compound, symmetry, case, method, remark, substitution energy [eV]
Zr2Sn2S3Se5, P1, "P substituting for Se (site 4 of 5), 1 in 10", vdW-DF, doubtful: it includes the strain energy of another functional's geometry, 1.8
SnGe2O6, "C2/c, #15", "substitutional bismuth on the tin site, sublattice concentration 1/4", AM05, doubtful: it includes the strain energy of another functional's geometry, 2.4
MgCuAl2, "Cmcm, #63", "substitutional cadmium on the aluminum site, sublattice concentration 1/16", PET-OMAD-S (machine-learned potential), -, 0.3
WSSe, P-3m1, "As substituting for Se, 1 in 8", PBE+D3(BJ), -, 1.5
InGaZnO4, "R3m, #160", "substitutional hydrogen on the oxygen site (next to 3 In and 1 Zn), sublattice concentration 1/16", DFT-PBE, -, 4.3
MgZnAl4O8, "I-4m2, #119", "substitutional lead on the aluminum site, sublattice concentration 1/8", DFT-PBE, doubtful: it includes the strain energy of another functional's geometry, 7.9
B1 PbSe, -, "substitutional gallium on the lead site, sublattice concentration 1/16", r2SCAN+rVV10, doubtful: it includes the strain energy of another functional's geometry, 1.3
PdTe2, "P-3m1, #164", "substitutional chlorine on the tellurium site, +0.8% biaxial strain in the (0001) plane, 1/18 doping", PET-OMat-S (machine-learned potential), -, -0.3
TiW2CN2, "P-6m2, #187", "substitutional molybdenum on the tungsten site, sublattice concentration 1/8", PET-OMat-S (machine-learned potential), -, -0.1
Au4In7Sn, "P-43m, #215", "substitutional lead on the indium site (site 1 of 3), sublattice concentration 1/14", PW91, doubtful: it includes the strain energy of another functional's geometry, 0.4
Pb3ZrTi2O9, Cmm2, "Ta substituting for Ti, 1 in 4", MACE-MPA-0 (machine-learned potential), -, 0.5
La2Sb, "I4/mmm, #139", "substitutional bismuth on the antimony site, sublattice concentration 1/10", DFT-r2SCAN, -, 0.5
Li5Al4, "P-3m1, #164", "substitutional zinc on the aluminum site (next to 4 Al and 10 Li), sublattice concentration 1/16", DFT-PBEsol, -, -0.1
SnPtS2Se2, P3m1, "Te substituting for S (next to 3 Pt), 1 in 8", PET-OMat-S+D3(BJ) (machine-learned potential), -, 0.2
Na2CdSiO4, "C222_1, #20", "substitutional indium on the silicon site, sublattice concentration 1/4", DFT-r2SCAN, doubtful, 7.8
SrCa3Mg8, "P3m1, #156", "substitutional yttrium on the calcium site (next to 1 Ca, 12 Mg and 3 Sr), sublattice concentration 1/9", PET-OMat-S (machine-learned potential), -, 0.2